Computed values

| formula | space group | system | theory | result |
|---|---|---|---|---|
| Pd-Au-Pt compound Pd6AuPt | No. 123 | - | HSE06 | density of states within about 0.2 eV of the Fermi energy 1.005 states/eV per atom |
| GdRhGa | Cmcm | - | PBEsol | density of states within about 0.2 eV of the Fermi energy 0.600 states/eV per atom; spin polarisation of the electronic states near the Fermi level 5.39 %; maximum spin magnetic moment on a single atom 6.851 Bohr magnetons; total energy with respect to the P-62m structure 24.88 meV per atom |
| Mn-Co-Pt-Ni compound MnCo3Pt2Ni2 | No. 115 | at 4 GPa | r2SCAN+rVV10 | density of states within about 0.2 eV of the Fermi energy 0.562 states/eV per atom; spin polarisation of the electronic states near the Fermi level -50.79 %; maximum spin magnetic moment on a single atom 3.728 Bohr magnetons |
| TaSi2 (tantalum silicide) | No. 12 | on the lattice of TaAs2 | r2SCAN | density of states within about 0.2 eV of the Fermi energy 0.465 states/eV per atom |
| Mn2CoGe (manganese cobalt germanide) | No. 123 | -1.5% biaxial strain in the (001) plane | PBEsol+SOC | density of states within about 0.2 eV of the Fermi energy 0.910 states/eV per atom; maximum spin magnetic moment on a single atom 2.140 Bohr magnetons; largest magnitude of the atomic orbital moment μ_L 0.045 Bohr magnetons |
| Cu2Si2PBi3 | No. 5 | - | r2SCAN | density of states within about 0.2 eV of the Fermi energy 0.153 states/eV per atom |
| Ti3Rh2Cu2Al | Pmm2 | +1.6% biaxial strain in the (001) plane | LAK | density of states within about 0.2 eV of the Fermi energy 0.815 states/eV per atom |
| Hf-Rh-Ir compound Hf5RhIr4 | No. 123 | - | r2SCAN | density of states within about 0.2 eV of the Fermi energy 0.706 states/eV per atom |
| Mo-Pt compound MoPt4 | No. 139 | - | PBEsol+D3(BJ)-ATM | density of states within about 0.2 eV of the Fermi energy 0.981 states/eV per atom |
| CoCu2Al4 | C2/m | - | r2SCAN | density of states within about 0.2 eV of the Fermi energy 0.455 states/eV per atom |
| TiMn2Te6 | P-3m1 | - | LDA | density of states within about 0.2 eV of the Fermi energy 0.711 states/eV per atom; spin polarisation of the electronic states near the Fermi level -29.77 %; maximum spin magnetic moment on a single atom 2.661 Bohr magnetons; magnetocrystalline anisotropy energy E_MCA (positive favors an easy axis) 0.375 meV per atom; magneto-crystalline anisotropy energy (MAE) per volume (positive values favour an easy axis) 2.360 MJ/m³; atomic orbital magnetic moment (most magnetic element) 0.068 Bohr magnetons |
| PdNiSn2 | P4mm | +4.5% biaxial strain in the (001) plane, other dimensions held | LDA | density of states within about 0.2 eV of the Fermi energy 0.487 states/eV per atom; average band velocity magnitude at E_F 5.085 10⁵ m/s |